DFT results

HSE06 predicts that substitutional molybdenum on the hafnium site in monoclinic hafnia in #14 (charge -1, spin 3/2, about C1 symmetry, nucleus: O with 3 Hf at 2.08 to 2.13 Å, 2.69 Å from the atom with the most spin) has a principal component of A(¹⁷O) with the smallest absolute value of -9.32 MHz, a ¹⁷O principal hyperfine coupling constant (middle by magnitude) of -9.59 MHz, an oxygen-17 hyperfine interaction tensor eigenvalue farthest from zero of -15.0 MHz and a core contribution to the ¹⁷O Fermi contact term of 1.29 MHz.
HSE06 gives substitutional carbon on the silicon site complexed with a copper interstitial defect in α-quartz silica in #154 (charge +2, spin 1/2, about C1 symmetry, nucleus: O with 1 Si at 1.61 Å and 1 Cu at 1.80 Å, 1.8 Å from the atom with the most spin) a principal component of A(¹⁷O) with the smallest absolute value of 7.16 MHz, a ¹⁷O principal hyperfine coupling constant (middle by magnitude) of 7.32 MHz, an oxygen-17 hyperfine interaction tensor eigenvalue farthest from zero of -56.3 MHz and a core contribution to the ¹⁷O Fermi contact term of 16.6 MHz.